Q: What does DFT-PBE give for Ge substituting for Sb in LiSbSe2 (P21/m) (12.5% Ge)?
A: The cell parameter a is 5.672 Å, the b-axis length is 5.672 Å, the lattice parameter c is 5.971 Å, the average distance from the impurity site to the 4 nearest atoms is 2.718 Å and the volumetric strain based on volume per atom is -2.970 %.